DFT results

Within PBEsol on HSE06 geometries, the Lu_Hf-Nb_Hf complex in monoclinic hafnium oxide (charge -1, spin 1/2, about C1 symmetry, nucleus: O with 1 Nb at 2.02 Å and 2 Hf at 2.07 to 2.12 Å, 2.02 Å from the atom with the most spin) (remark: the sign means little, as η is near 1) is found to have a quadrupole coupling eQVzz/h of ¹⁷O of -1.35 MHz. The Sc_Zr-Hᵢ complex in monoclinic zirconia (space group No. 14) (charge -1, spin 1/2, about C1 symmetry, nucleus: O with 4 Zr at 2.16 to 2.28 Å, 3.98 Å from the atom with the most spin) was studied in HSE06 (remark: this charge is never the stable one; the sign means little, as η is near 1), where its quadrupole coupling eQVzz/h of ¹⁷O equals -0.57 MHz and its field-gradient asymmetry η equals 0.92.